HISS run on V_O with 2 added F near the a-HfO2/a-In2O3 interface, depth in a-In2O3 = 1.3 Å, relative to interface 1 (remark: one site in one model; shallow levels aren't counted) finished: Fermi-level-independent charge state in the band gap of amorphous In2O3 = 0.00 e